At the HSE06 on r2SCAN+rVV10 geometries level, w-ZnO:Mg with Mg at 16.7% of cation sites ((0001) film at +3% biaxial strain, one quasi-random Zn40Mg8O48 cell, uniform polarization reversal through the layered hexagonal structure) shows a calculated band gap (at the transition state) of 3.27 eV.